Calculated properties

We ran DFT (PBEsol) on substitutional Hg at the Σ9 (221)[1-10] symmetric tilt grain boundary of fcc Al (one Hg atom per 0.48 nm² of GB area, tension normal to the GB at 0 K, lateral lattice parameters fixed, 80-site bicrystal, minimum width 5.6 Å, GB spacing 14 Å) (remark: not checked against measurements; the clean boundary gave way in part first, so it may depend much on the loading steps; too small to tell from the scatter between runs) and found that its change in ideal tensile strength (ITS) with respect to the undoped grain boundary is -7.1 %.